Calculations on NaAgCdSnS4 (space group I-4, No. 82) with GGA-PBEsol (remark: doubtful) yield a mean electronic dielectric constant ε_∞ of 6.329 and a directionally averaged long-wavelength refractive index of 2.516.

With GGA-PBEsol, we obtain for TiGe3N4O2 (space group P1, No. 1) a mean electronic dielectric constant ε_∞ of 4.548 and a directionally averaged long-wavelength refractive index of 2.132.

With GGA-PBEsol, we obtain for Lu2TeSeH2 (space group P-6m2) (2 + 2 superlattice) (remark: doubtful) a mean electronic dielectric constant ε_∞ of 10.82 and a directionally averaged long-wavelength refractive index of 3.289.

With r²SCAN, we obtain for SrSiAs2 (space group I-42d, No. 122) a mean electronic dielectric constant ε_∞ of 9.403 and a directionally averaged long-wavelength refractive index of 3.066.

Calculations on Ca2AsPS6 (space group R3, No. 146) with SG4 yield a mean electronic dielectric constant ε_∞ of 4.756, a directionally averaged long-wavelength refractive index of 2.181 and a double refraction (n_e − n_o) of -0.315.

With r²SCAN, we obtain for ScSb2Se4Br (space group C2/m) a mean electronic dielectric constant ε_∞ of 9.197 and a directionally averaged long-wavelength refractive index of 3.033.

Calculations on Sc2GaAlN4 (space group P4/mmm, No. 123) with HLE16 (remark: doubtful) yield a mean electronic dielectric constant ε_∞ of 9.120 and a directionally averaged long-wavelength refractive index of 3.020.

Calculations on AgAuCdSiS4 (space group I-4) with GGA-PBEsol (remark: doubtful) yield a mean electronic dielectric constant ε_∞ of 8.401 and a directionally averaged long-wavelength refractive index of 2.898.

Experiment gives BiVO4 (phase not stated) a refractive index of 2.45 (single crystal, at 670 nm, mean refractive index). Calculations on BiVO4 (space group C2, No. 5) with r2SCAN+D3(BJ)-ATM yield a mean electronic dielectric constant ε_∞ of 4.665 and a directionally averaged long-wavelength refractive index of 2.160.

Calculations on BaSrZrPdO6 (space group F-43m, No. 216) with DFT-LDA yield a mean electronic dielectric constant ε_∞ of 6.454, a directionally averaged long-wavelength refractive index of 2.541 and a double refraction (n_e − n_o) of 0.000.

Calculations on Sr3VAsO8 (space group R3m, No. 160) with r²SCAN yield a mean electronic dielectric constant ε_∞ of 3.373, a directionally averaged long-wavelength refractive index of 1.837 and a double refraction (n_e − n_o) of 0.014.

With r²SCAN, we obtain for Ti2Pt2GePb (space group R3m, No. 160) (remark: doubtful) a mean electronic dielectric constant ε_∞ of 20.01 and a directionally averaged long-wavelength refractive index of 4.473.

With r²SCAN, we obtain for Ba3La2Y2O9 (space group R3) a mean electronic dielectric constant ε_∞ of 3.928, a directionally averaged long-wavelength refractive index of 1.982 and a double refraction (n_e − n_o) of 0.026.

Calculations on K2CaPbO4 (space group P2/m) with GGA-PBEsol (remark: doubtful) yield a mean electronic dielectric constant ε_∞ of 4.203 and a directionally averaged long-wavelength refractive index of 2.050.

With GGA-PBEsol, we obtain for Ga2Al3P4As (space group Imm2, No. 44) (-2.4% biaxial strain in the (010) plane) (remark: doubtful) a mean electronic dielectric constant ε_∞ of 9.383 and a directionally averaged long-wavelength refractive index of 3.063.

Calculations on Ag6As2O6SeS (space group R3) with GGA-PBEsol (remark: doubtful) yield a mean electronic dielectric constant ε_∞ of 8.015 and a directionally averaged long-wavelength refractive index of 2.831.

Experimentally, unstrained SiO2 (coesite, C2/c) has a refractive index of 1.59 (mean of principal indices). Experimentally, unstrained SiO2 (phase not stated) has an electronic permittivity of 2.3 (from n squared). With r2SCAN+D4, we obtain for coesite (SiO2) (space group C2/c) (-1% biaxial strain in the (010) plane) a mean electronic dielectric constant ε_∞ of 2.552 and a directionally averaged long-wavelength refractive index of 1.597.

Calculations on Cs2AgRhF6 (space group Fm-3m) with BLYP yield a mean electronic dielectric constant ε_∞ of 3.354, a directionally averaged long-wavelength refractive index of 1.831, a double refraction (n_e − n_o) of 0.000 and a lowest Γ-point phonon frequency excluding acoustic modes (imaginary reported as negative) of 69.40 cm⁻¹.

Calculations on CuAl3P2Se2 (space group P-4m2) with r2SCAN+D3(BJ)-ATM (remark: doubtful) yield a mean electronic dielectric constant ε_∞ of 7.152 and a directionally averaged long-wavelength refractive index of 2.674.

Calculations on K2Li2ThO4 (space group C2/m) with HLE16 yield a mean electronic dielectric constant ε_∞ of 2.759 and a directionally averaged long-wavelength refractive index of 1.661.

Calculations on Zr2Pt2GaSb (space group I-42d, No. 122) (+0.8% uniaxial strain along [110]) with GGA-PBEsol (remark: doubtful) yield a mean electronic dielectric constant ε_∞ of 17.69 and a directionally averaged long-wavelength refractive index of 4.206.

Calculations on LaAlSe2 (space group P2_1/m, No. 11) with GGA-PBEsol (remark: doubtful) yield a mean electronic dielectric constant ε_∞ of 14.21 and a directionally averaged long-wavelength refractive index of 3.769.

Calculations on Cs2Ag2Si3C (space group Pmm2) with r2SCAN+D3(BJ) (remark: doubtful) yield a mean electronic dielectric constant ε_∞ of 4.797 and a directionally averaged long-wavelength refractive index of 2.190.

With r²SCAN, we obtain for Al7P4As3 (space group R3) a mean electronic dielectric constant ε_∞ of 7.711 and a directionally averaged long-wavelength refractive index of 2.777.